Simulation summary

Calculations on an ordered monolayer of the thiol C12H26S (R-SH → RS* + ½ H2, R = dodecyl) on bare Cu(110) (5.58 molecules per nm², 1 per cell) with optB88-vdW on rev-vdW-DF2 geometries (remark: not checked against measurements; noisy by about 0.05 eV) yield a work function of the uncoated surface of 4.76 eV. Calculations on an ordered monolayer of the alkyne C10H18 (R-C≡CH → RCC* + ½ H2, R = octyl) on pristine Al(111) (packing density 4.15 molecules/nm², 2 per supercell) with r2SCAN+rVV10 on rev-vdW-DF2 geometries (remark: not checked against measurements) yield a work function of the uncoated surface of 4.15 eV. With r2SCAN+rVV10 on rev-vdW-DF2 geometries, we obtain for an ordered monolayer of the thiol C11H24OS (R-SH → RS* + ½ H2, R = 11-hydroxyundecyl) on bare Au(111) (3.92 molecules per nm², 2 per cell) (remark: not checked against measurements; without the herringbone reconstruction) a work function of the uncoated surface of 5.30 eV. With optB88-vdW on rev-vdW-DF2 geometries, we obtain for an ordered monolayer of the thiol C6H5F9S (R-SH → RS* + ½ H2, R = 1H,1H,2H,2H-perfluorohexyl) on adsorbate-free TiN(100) (packing density 3.74 molecules/nm², 2 per supercell) (remark: not checked against measurements; noisy by about 0.05 eV) a work function of the uncoated surface of 3.18 eV. With optB88-vdW on rev-vdW-DF2 geometries, we obtain for an ordered monolayer of the thiol C11H25NS (R-SH → RS* + ½ H2, R = 11-aminoundecyl) on pristine Ag(111) (packing density 5.56 molecules/nm², 2 per supercell) (remark: not checked against measurements; noisy by about 0.05 eV) a work function of the uncoated surface of 4.79 eV. With optB88-vdW on rev-vdW-DF2 geometries, we obtain for an ordered monolayer of the phosphonic acid C8H19O3P (R-PO(OH)2 → RPO3H* + ½ H2, R = octyl) on adsorbate-free TiC(100) (packing density 4.29 molecules/nm², 2 per supercell) (remark: not checked against measurements; noisy by about 0.05 eV) a work function of the uncoated surface of 4.70 eV. Calculations on an ordered monolayer of the alcohol C4H10O (R-OH → RO* + H*, R = butyl, H* on a surface anion) on adsorbate-free RuO2(110) (packing density 2.55 molecules/nm², 1 per supercell) with r2SCAN+rVV10 on rev-vdW-DF2 geometries (remark: not checked against measurements; r2SCAN+rVV10's magnetism here may be an artefact) yield a work function of the uncoated surface of 5.61 eV. Calculations on an ordered monolayer of the carboxylic acid C12H22O2 (R-COOH → RCOO* + ½ H2, R = undec-10-enyl) on pristine Rh(111) (packing density 5.36 molecules/nm², 1 per supercell) with optB88-vdW on rev-vdW-DF2 geometries (remark: not checked against measurements; noisy by about 0.05 eV) yield a work function of the uncoated surface of 5.47 eV. With optB88-vdW on rev-vdW-DF2 geometries, we obtain for an ordered monolayer of the carboxylic acid C7H6O2 (R-COOH → RCOO* + ½ H2, R = phenyl) on pristine Ir(111) (packing density 5.24 molecules/nm², 2 per supercell) (remark: not checked against measurements; noisy by about 0.05 eV) a work function of the uncoated surface of 5.78 eV. With optB88-vdW on rev-vdW-DF2 geometries, we obtain for an ordered monolayer of the phosphonic acid C6H2F5O3P (R-PO(OH)2 → RPO3H* + ½ H2, R = pentafluorophenyl) on pristine Ru(0001) (packing density 3.17 molecules/nm², 2 per supercell) (remark: not checked against measurements; noisy by about 0.05 eV) a work function of the uncoated surface of 5.32 eV. Calculations on an ordered monolayer of the carboxylic acid C13H23F3O2 (R-COOH → RCOO* + ½ H2, R = 12,12,12-trifluorododecyl) on pristine W(110) (packing density 4.04 molecules/nm², 2 per supercell) with optB88-vdW on rev-vdW-DF2 geometries (remark: not checked against measurements; noisy by about 0.05 eV) yield a work function of the uncoated surface of 5.07 eV. Calculations on an ordered monolayer of the thiol C4H10S (R-SH → RS* + ½ H2, R = butyl) on bare Ti(0001) (4.49 molecules per nm², 1 per cell) with r2SCAN+rVV10 on rev-vdW-DF2 geometries (remark: not checked against measurements; r2SCAN+rVV10's magnetism here may be an artefact) yield a work function of the uncoated surface of 4.63 eV. Calculations on an ordered monolayer of the amine C8H19N (R-NH2 → RNH2*, R = octyl) on adsorbate-free W2N(001) (tetragonal, β-Mo2N prototype) (packing density 5.46 molecules/nm², 1 per supercell) with r2SCAN+rVV10 on rev-vdW-DF2 geometries (remark: not checked against measurements) yield a work function of the uncoated surface of 3.92 eV. Calculations on an ordered monolayer of the phosphonic acid C8H19O3P (R-PO(OH)2 → RPO3H* + ½ H2, R = octyl) on bare CoSi2(111), ending in a Si-Co-Si trilayer (packing density 3.28 molecules/nm², 2 per supercell) with r2SCAN+rVV10 on rev-vdW-DF2 geometries (remark: not checked against measurements) yield a work function of the uncoated surface of 5.34 eV. With optB88-vdW on rev-vdW-DF2 geometries, we obtain for an ordered monolayer of the carboxylic acid C11H5F17O2 (R-COOH → RCOO* + ½ H2, R = 1H,1H,2H,2H-perfluorodecyl) on pristine Re(0001) (packing density 3.05 molecules/nm², 1 per supercell) (remark: not checked against measurements; noisy by about 0.05 eV) a work function of the uncoated surface of 5.25 eV. With BEEF-vdW on rev-vdW-DF2 geometries, we obtain for an ordered monolayer of the phosphonic acid C8H19O3P (R-PO(OH)2 → RPO3H* + ½ H2, R = octyl) on pristine Pt(111) (packing density 5 molecules/nm², 1 per supercell) (remark: not checked against measurements) a work function of the uncoated surface of 5.92 eV. Calculations on an ordered monolayer of the phosphonic acid C8H19O3P (R-PO(OH)2 → RPO3* + H2, R = octyl) on pristine Ta(110) (packing density 3.72 molecules/nm², 2 per supercell) with optB88-vdW on rev-vdW-DF2 geometries (remark: not checked against measurements; noisy by about 0.05 eV) yield a work function of the uncoated surface of 4.99 eV. With optB88-vdW on rev-vdW-DF2 geometries, we obtain for an ordered monolayer of the thiol C6H6S (R-SH → RS* + ½ H2, R = phenyl) on adsorbate-free RuAl(110) (packing density 3.19 molecules/nm², 2 per supercell) (remark: not checked against measurements; r2SCAN+rVV10's magnetism here may be an artefact; noisy by about 0.05 eV) a work function of the uncoated surface of 4.92 eV. Calculations on an ordered monolayer of the thiol C10H5F17S (R-SH → RS* + ½ H2, R = 1H,1H,2H,2H-perfluorodecyl) on bare θ-TaN(0001), Ta termination (packing density 3.84 molecules/nm², 2 per supercell) with optB88-vdW on rev-vdW-DF2 geometries (remark: not checked against measurements; noisy by about 0.05 eV) yield a work function of the uncoated surface of 5.26 eV. With optB88-vdW on rev-vdW-DF2 geometries, we obtain for an ordered monolayer of the carboxylic acid C11H5F17O2 (R-COOH → RCOO* + ½ H2, R = 1H,1H,2H,2H-perfluorodecyl) on bare Ni(111) (2.4 molecules per nm², 1 per cell) (remark: not checked against measurements; noisy by about 0.05 eV) a work function of the uncoated surface of 5.38 eV. Calculations on an ordered monolayer of the carboxylic acid C19H38O2 (R-COOH → RCOO* + ½ H2, R = octadecyl) on bare WC(0001), ending in W (3.9 molecules per nm², 2 per cell) with rev-vdW-DF2 (remark: not checked against measurements) yield a work function of the uncoated surface of 5.18 eV.